Within r2SCAN, orthorhombic PtCu4Au in Pmmm, orthorhombic is found to have an intensity reflection coefficient at 450 nm of 57 %, an intensity reflection coefficient at 550 nm of 64 %, an intensity reflection coefficient at 633 nm of 65 % and an intensity reflection coefficient at 650 nm of 65 %. hexagonal Y4P3Te in P63/mmc, hexagonal was studied in r2SCAN, where its intensity reflection coefficient at 450 nm equals 36 %, its intensity reflection coefficient at 550 nm equals 31 %, its intensity reflection coefficient at 633 nm equals 30 % and its intensity reflection coefficient at 650 nm equals 29 %. orthorhombic ScTiB3 in Cmcm, orthorhombic was studied in r2SCAN, where its intensity reflection coefficient at 450 nm equals 45 %, its intensity reflection coefficient at 550 nm equals 45 %, its intensity reflection coefficient at 633 nm equals 44 % and its intensity reflection coefficient at 650 nm equals 44 %. cubic ScTaRuIr in F-43m, cubic was studied in r2SCAN, where its intensity reflection coefficient at 450 nm equals 47 %, its intensity reflection coefficient at 550 nm equals 46 %, its intensity reflection coefficient at 633 nm equals 47 % and its intensity reflection coefficient at 650 nm equals 47 %. Within r2SCAN, monoclinic Ca3Au7Ga4 in C2/m, monoclinic is found to have an intensity reflection coefficient at 450 nm of 61 %, an intensity reflection coefficient at 550 nm of 61 %, an intensity reflection coefficient at 633 nm of 65 % and an intensity reflection coefficient at 650 nm of 66 %. BiSn2Te3 in Immm was studied in r²SCAN+rVV10, where its intensity reflection coefficient at 450 nm equals 76 %, its intensity reflection coefficient at 550 nm equals 74 %, its intensity reflection coefficient at 633 nm equals 76 % and its intensity reflection coefficient at 650 nm equals 76 %. Within r2SCAN, Ti4Nb3Bi in P4/mmm is found to have an intensity reflection coefficient at 450 nm of 51 %, an intensity reflection coefficient at 550 nm of 54 %, an intensity reflection coefficient at 633 nm of 57 % and an intensity reflection coefficient at 650 nm of 58 %. tetragonal HfPt9In2 in P4/mmm, tetragonal was studied in r2SCAN, where its intensity reflection coefficient at 450 nm equals 63 %, its intensity reflection coefficient at 550 nm equals 62 %, its intensity reflection coefficient at 633 nm equals 62 % and its intensity reflection coefficient at 650 nm equals 61 %. orthorhombic Li2PdH5 in Cmcm, orthorhombic was studied in r2SCAN, where its intensity reflection coefficient at 450 nm equals 41 %, its intensity reflection coefficient at 550 nm equals 41 %, its intensity reflection coefficient at 633 nm equals 41 % and its intensity reflection coefficient at 650 nm equals 41 %. monoclinic PdInSn3 in C2/m, monoclinic was studied in r2SCAN, where its intensity reflection coefficient at 450 nm equals 73 %, its intensity reflection coefficient at 550 nm equals 73 %, its intensity reflection coefficient at 633 nm equals 74 % and its intensity reflection coefficient at 650 nm equals 74 %. VW5Mo4 in P4/mmm was studied in r2SCAN, where its intensity reflection coefficient at 450 nm equals 55 %, its intensity reflection coefficient at 550 nm equals 55 %, its intensity reflection coefficient at 633 nm equals 58 % and its intensity reflection coefficient at 650 nm equals 58 %. L12 TiRh3 was studied in r2SCAN, where its intensity reflection coefficient at 450 nm equals 73 %, its intensity reflection coefficient at 550 nm equals 65 %, its intensity reflection coefficient at 633 nm equals 66 % and its intensity reflection coefficient at 650 nm equals 67 %.